[Boltzmann equation in r2SCAN] AsBiNiO₅ (P1̄, no. 2) (remark: without scattering by spins): ratio of the best direction's lattice thermal conductivity to the worst's at 300 K by the Boltzmann equation in r2SCAN = 1.39, lattice thermal conductivity in its worst direction at 300 K by the Boltzmann equation in r2SCAN = 4.04 W/(m K), mean lattice thermal conductivity in r2SCAN at 300 K = 4.88 W/(m K)
[r2SCAN] BaPd₄Sn₂ (I4/mcm, no. 140), (110) facet: work function = 2.20 eV
[Ziman's formula (on r2SCAN's electron-phonon coupling, with PBEsol's spin-orbit correction)] Au₈K₃Li (R3m, no. 160): rise of the phonon-limited resistivity with temperature at 300 K in r2SCAN, with any correction for spin-orbit coupling = 0.339 % per K
[r2SCAN] C₂CaRu₂ (C2/m, no. 12): net magnetic moment = 0.00 μB/atom
[Meep, on r2SCAN] In₂Rh₆Si (Fm3̄m, no. 225): wire-grid extinction ratio at 365 nm = 23.3 dB, wire-grid transmittance at 365 nm = 65 %
[r2SCAN+rVV10] Sc4As3S (Cmmm): density = 4.62 g/cm³, energy above competing phases = 3 meV/atom, cohesive energy = 5.41 eV/atom, states at Fermi level = 0.23 per eV per atom
[r2SCAN] Ni2Ge (P63/mmc): density = 9.14 g/cm³, energy above competing phases = 34 meV/atom, cohesive energy = 4.61 eV/atom, states at Fermi level = 0.60 per eV per atom
[r2SCAN] FeCo4Ni4 (I4/mmm): net magnetic moment = 1.42 μB/atom